Simulation summary

When CuGaI2Br2 [P-4] is calculated with r2SCAN+rVV10, the density is 4.76 g/cm³, the energy above competing phases is 3 meV/atom and the cohesive energy is 2.77 eV/atom.
When CsAlSi [P4/nmm] is calculated with r2SCAN meta-GGA, the density is 3.57 g/cm³, the cohesive energy is 3.10 eV/atom and the states at Fermi level is 0.168 per eV per atom.
We ran r2SCAN meta-GGA on BeAl₂GeO₆ [P2₁] and found that its density is 4.52 g/cm³, its energy above competing phases is 11 meV/atom and its cohesive energy is 5.99 eV/atom.
We ran r2SCAN+U on Cr₂F₅ [Fmmm] and found that its density is 3.13 g/cm³.
When LaSCl [P2₁/c] is calculated with DFT (PBE), the density is 3.92 g/cm³, the energy above competing phases is -23 meV/atom and the cohesive energy is 5.26 eV/atom. In the lab, LaSCl (orthorhombic, α-CeSI type, Pbca) shows a density of 4.16 g/cm³ (X-ray density, X-ray powder diffraction).
When RbAu [P6₃/mmc] is calculated with HSEsol, the density is 6.49 g/cm³. In the lab, RbAu (CsCl type, Pm-3m) shows a density of 6.78 g/cm³.
When Zr₆Fe₆Co₁₆Al [Fm3̄m] is calculated with r2SCAN meta-GGA, the density is 7.94 g/cm³, the energy above competing phases is 34 meV/atom, the cohesive energy is 5.12 eV/atom and the states at Fermi level is 0.73 per eV per atom.
We ran r2SCAN+U on KNiO₂ [P4/nmm] and found that its density is 3.77 g/cm³.